P-3m1 TiSe2(0001) on R-3m Sb(0001)
functional: r2SCAN+rVV10
work of separation: 0.353 J/m^2
shortest interatomic distance across the interface: 3.25 Å
CPD: 1.30 eV

P-3m1 MgCl2(0001) on Fm-3m PbTe(100)
functional: r2SCAN+rVV10
work of separation: 0.220 J/m^2
shortest interatomic distance across the interface: 3.84 Å
interface dipole: -0.142 eV

F-43m GaSb(110) on Pnma SrCaSi(100)
functional: r2SCAN+rVV10
work of separation: 1.21 J/m^2
shortest interatomic distance across the interface: 2.33 Å
interface dipole: 2.62 eV

monoclinic CaGa4O7(100) covered by monoclinic gallium oxide (100)
functional: r2SCAN+rVV10
work of separation: 1.42 J/m^2
shortest interatomic distance across the interface: 1.92 Å
interface dipole: -0.854 eV

Fm-3m Ag(111) on Pmmn Cu3Al(001)
functional: r2SCAN+rVV10
work of separation: 2.43 J/m^2
shortest interatomic distance across the interface: 2.60 Å
CPD: -0.234 eV

In(101) on ZrO2(100) (polar orthorhombic hafnia structure)
functional: r2SCAN+rVV10
remark: this method failed a lab check: a work of adhesion's change between two substrates
work of separation: 0.510 J/m^2
metal–substrate work of adhesion Wa (not exceeding 2σ_metal): 0.514 J/m^2
contact angle: 90.3 degrees

orthorhombic yttrium fluoride (010) covered by tetragonal magnesium fluoride (110)
functional: r2SCAN+rVV10
work of separation: 0.877 J/m^2
shortest interatomic distance across the interface: 1.92 Å
interface dipole: 1.09 eV

cubic strontium sulfide (100) covered by cubic lithium iodide (100)
functional: r2SCAN+rVV10
work of separation: 0.667 J/m^2
shortest interatomic distance across the interface: 2.56 Å
interface dipole: 1.74 eV

hexagonal boron nitride (0001) covered by cubic barium sulfide (100)
functional: r2SCAN+rVV10
work of separation: 0.332 J/m^2
shortest interatomic distance across the interface: 3.49 Å
interface dipole: 0.222 eV

trigonal Sm2O2Se(01-11) covered by orthorhombic strontium carbonate (001)
functional: r2SCAN+rVV10
work of separation: 0.559 J/m^2
shortest interatomic distance across the interface: 2.42 Å
interface dipole: -1.71 eV

cubic lead titanate (100) covered by orthorhombic AgCu2PS4(010)
functional: r2SCAN+rVV10
work of separation: 0.520 J/m^2
shortest interatomic distance across the interface: 1.97 Å
interface dipole: 0.293 eV

Ta(110) on N-ended Ta2N(0001) (ε-Fe2N structure)
functional: r2SCAN+rVV10
work of separation: 5.19 J/m^2
metal–substrate work of adhesion Wa (not exceeding 2σ_metal): 5.19 J/m^2
contact angle: 35.4 degrees
interfacial distance: 1.32 Å

Fm-3m NaCl(100) on F-43m AgI(110)
functional: r2SCAN+rVV10
work of separation: 0.135 J/m^2
shortest interatomic distance across the interface: 3.31 Å
interface dipole: 0.252 eV

Pm-3m KMgF3(100) on Pm-3m BaSnO3(100)
functional: r2SCAN+rVV10
work of separation: 2.03 J/m^2
shortest interatomic distance across the interface: 1.97 Å
interface dipole: 0.876 eV

CuPd(110)/dimolybdenum carbide (111) interface
functional: r2SCAN+rVV10
work of separation: 3.35 J/m^2
metal–substrate work of adhesion Wa (not exceeding 2σ_metal): 3.35 J/m^2
contact angle: 44.2 degrees
interfacial distance: 1.58 Å

Ni(111) on CaO(001) (rock salt structure)
functional: r2SCAN+rVV10
remark: this method failed a lab check: a work of adhesion's change between two substrates
work of separation: 0.990 J/m^2
metal–substrate work of adhesion Wa (not exceeding 2σ_metal): 0.994 J/m^2
contact angle: 127 degrees
measured: Ni on CaO: work of adhesion 0.697 J/m² (liquid metal, sessile drop)